Computed values

Hf3ZrTe3S2Se3 [Cm]
functional: MACE-MPA-0 (machine-learned potential)
remark: doubtful: it includes the strain energy of another functional's geometry
energy of mixing from Hf3ZrS5Se3 and Hf3ZrTe5Se3 in the Cm structure: 11.77 meV/atom